Calculated properties

With r2SCAN+rVV10, we obtain for CaInBi (Pnma) a CIELAB lightness L* of 78, a CIE a* of 1, a CIELAB b* of 0.00 and a C* (CIELAB color) of 1.

Calculations on C20H16Br2CuN8O8 (P-1) with r2SCAN+rVV10 yield a site-projected magnetic moment of Cu of 0.68 μ_B.

Calculations on MnCl3 (P-1) with HSE06 yield a calculated direct band gap of 2.20 eV.

Calculations on AlY3Ge2 (Pnma) with r²SCAN yield a ⟨q_Bader⟩(Y) of 1.48 e, a ⟨q_Bader⟩(Al) of 0.31 e and a ⟨q_Bader⟩(Ge) of -2.38 e.

Calculations on Am3Ga4LaO12 (Pm) with r²SCAN yield an unsigned on-site spin magnetic moment (Am, w/ SOC) of 5.29 μ_B and a net spin moment μ_S from a spin-orbit calculation of 17.50 μB per formula unit.

With r²SCAN, we obtain for Sc6As3TeSe2 (C2/m) a principal component of the electric field gradient at the tellurium site of -1.51 ×10²¹ V/m², a tellurium electric field gradient (EFG) asymmetry parameter of 0.30, a principal component of the electric field gradient at the selenium site of 1.08 ×10²¹ V/m² and a selenium electric field gradient (EFG) asymmetry parameter of 0.96.

With r²SCAN, we obtain for IrNiMg2Ge2 (Ibam) an abs. cross section per particle volume (small sphere in water, 400–700 nm) of 20 μm²/μm³ and an abs. cross section per particle volume (small sphere in water, 700–1350 nm) of 8.4 μm²/μm³.

Calculations on CrRaTeO6 (C2) with r²SCAN yield a minimum Cr–O interatomic distance of 1.85 Å, a minimum Te–O interatomic distance of 1.92 Å and a minimum Ra–O interatomic distance of 2.76 Å.

Calculations on Al10Fe2Tb (Cmcm) with r²SCAN yield a formation energy from the elements of -0.31 eV atom⁻¹.

With r²SCAN, we obtain for Ga2Pt5Sr (Immm) a Pt 5d PDOS per atom integrated over occupied states of 9.1, an occupied Pt 5d band center relative to the Fermi level of -3.22 eV, a Ga 4s PDOS per atom integrated over occupied states of 1.3, an occupied Ga 4s band center relative to the Fermi level of -7.19 eV, a Ga 4p PDOS per atom integrated over occupied states of 2.2 and an occupied Ga 4p band center relative to the Fermi level of -4.18 eV.

Calculations on Sn3Ca2Sr5N2 (Cmmm) with r²SCAN yield a ⟨q_Bader⟩(Sr) of 1.31 e, a ⟨q_Bader⟩(Ca) of 1.37 e, a ⟨q_Bader⟩(Sn) of -1.74 e and a ⟨q_Bader⟩(N) of -2.04 e.

Calculations on Al4Au3Zr2 (Cmce) with r²SCAN yield a formation energy from the elements of -0.61 eV atom⁻¹.